Computed values

We ran LDA on r2SCAN+rVV10 geometries on a shorted metal-ferroelectric-metal structure of Pca2_1 Hf$_{0.5}$Zr$_{0.5}$O$_2$(001) with Ni(110) as top and bottom electrodes (single-domain ordered-alloy film of 8 cation layers, abrupt interfaces, fcc-Ni coherently strained to the film, cubic fluorite as the polarization reference) (remark: not checked against measurements) and found that its out-of-plane electric field in the film (negative if it opposes the polarization) is 2.9 MV/cm.